Simulation summary

- P substituting for Si at the coincidence interface of C54 TiSi2(001) with Si-terminated 3C-SiC(111), substituting on the most open Si site, one solute atom per 0.59 nm², matched at 3:7 surface cells, rotated by 10.7°, SiC strained by 1.6% and 1%, with a the shortest axis and c the longest: DFT-r2SCAN (remark: not checked against measurements; an idealized interface, with no sites tried inside the SiC) segregation energy from a substitutional site in bulk TiSi2 (negative if bound) 0.39 eV
- P on the Si site at the (113) twin boundary in C54 TiSi₂, substituted atom: Si, distance to boundary plane: 2.1 Å, area per solute: 0.72 nm², axis convention: a < b < c: DFT-r2SCAN (remark: not checked against measurements) segregation energy from a substitutional site in bulk TiSi2 (negative if bound) -0.10 eV
- S substituting for Ti at the coincidence interface of C54 TiSi2(001) with bcc Ta(110), substituting for Ti 0.3 Å from the interface plane, one solute atom per 1.18 nm², matched at 6:15 surface cells, rotated by 10.7°, Ta strained by 1.6% and 0.2%, with a the shortest axis and c the longest: DFT-r2SCAN (remark: not checked against measurements; an idealized interface, with no sites tried inside the Ta) segregation energy from a substitutional site in bulk TiSi2 (negative if bound) -1.99 eV
- S substituting for Ti at the coincidence interface of C54 TiSi2(001) with two sheets of graphene, one solute atom per 0.59 nm², matched at 1:4 surface cells, rotated by 0.1°, graphene strained by -2.8% and -3.4%, with a the shortest axis and c the longest: r²SCAN+rVV10 (remark: not checked against measurements; an idealized interface, with no sites tried inside the graphene; the solute relaxes over 1 Å off that site) segregation energy from a substitutional site in bulk TiSi2 (negative if bound) (most stable site) -3.47 eV
- B substituting for Si at the coincidence interface of C54 TiSi2(001) with Ti-terminated TiN(111), substituting for Si 4.2 Å from the interface plane, one solute atom per 1.38 nm², matched at 7:19 surface cells, rotated by 4.2°, TiN strained by -3.1% and -3.6%, with a the shortest axis and c the longest: DFT-r2SCAN (remark: not checked against measurements; an idealized interface, with no sites tried inside the TiN; the host has moments that may be an artifact; the interface was relaxed in a higher electronic state; the solute relaxes over 1 Å off that site) segregation energy from a substitutional site in bulk TiSi2 (negative if bound) -1.23 eV
- S substituting for Si at the metastable form of the coincidence interface of C54 TiSi2(001) with N-terminated wurtzite AlN(000-1), 1 solute atom/0.79 nm², supercell matching 4:9 surface cells, rotation θ = 0.1°, ε(AlN) = 2.5%, 1.9%, with a < b < c: DFT-PBEsol (remark: not checked against measurements; an idealized interface, with no sites tried inside the AlN; the clean interface may be only metastable; the solute relaxes over 1 Å off that site) segregation energy from a substitutional site in bulk TiSi2 (negative if bound) (most stable site) -0.33 eV
- Ti substituting for Si at the coincidence interface of C54 TiSi2(001) with Ta-terminated WC-type TaN(0001), one antisite defect in every 1.38 nm², 7:19 surface cells coincident, 4.2° twist, TaN lattice strained by -1.2% and -1.8%, axes ordered from a (shortest) to c (longest): DFT-PBEsol (remark: not checked against measurements; an idealized interface, with no sites tried inside the TaN; the antisite atom relaxes over 1 Å off that site) segregation energy from a substitutional site in bulk TiSi2 (negative if bound) (most stable site) -0.82 eV
- Cl substituting for Ti at the coincidence interface of C54 TiSi2(001) with Ru(0001), one solute atom per 0.79 nm², matched at 1:3 surface cells, rotated by 29.9°, Ru strained by 2% and 1.4%, with a the shortest axis and c the longest: RPBE (remark: not checked against measurements; an idealized interface, with no sites tried inside the Ru) segregation energy from a substitutional site in bulk TiSi2 (negative if bound) (most stable site) -1.05 eV